rhombohedral KNaSn<sub>2</sub>Cl<sub>6</sub> (space group R3), (11-20) surface / r2SCAN+rVV10 / specific surface energy: 0.20 J/m^2
tetragonal Li<sub>3</sub>Mg<sub>2</sub>Si<sub>5</sub> (space group P4/mmm), (110) surface / DFT (r2SCAN) / specific surface energy: 0.26 J/m^2